DFT results

[r2SCAN meta-GGA] Sr5(AsO4)3F in P6_3/m: average vibrational frequency of the strontium atoms = 135 cm-1, average vibrational frequency of the arsenic atoms = 332 cm-1, average vibrational frequency of the oxygen atoms = 432 cm-1, average vibrational frequency of the fluorine atoms = 216 cm-1
[r2SCAN meta-GGA] ThMn2Ge2 in I4/mmm: average vibrational frequency of the thorium atoms = 91 cm-1, average vibrational frequency of the manganese atoms = 185 cm-1, average vibrational frequency of the germanium atoms = 173 cm-1